Calculated properties

1. 3C-GaP, interstitial hydrogen atom, charge 0, spin 1/2, about C3v symmetry, nucleus: P with 1 H at 1.50 Å and 4 Ga at 2.38 to 2.63 Å, 2.63 Å from the atom with the most spin: r2SCAN on HSE06 geometries (remark: this charge is never the stable one; the isotropic part lacks core polarization) isotropic ³¹P hyperfine coupling a 143 MHz, axial ³¹P hyperfine coupling b (A∥ = a + 2b) -16.3 MHz
2. β-Si<sub>3</sub>N<sub>4</sub> in No. 176, phosphorus–vacancy complex (P<sub>Si</sub>–V<sub>N</sub>), charge +1, spin 1/2, on the N site with 3 Si at a mean 1.74 Å, about C1 symmetry, nucleus: P with 3 N at 1.68 Å, part of the defect and with the most spin: PBEsol on HSE06 geometries (remark: this charge is never the stable one; the isotropic part lacks core polarization; in a test radical the isotropic part was over 25% off the all-electron value) isotropic ³¹P hyperfine coupling a 1516 MHz, axial ³¹P hyperfine coupling b (A∥ = a + 2b) 96.3 MHz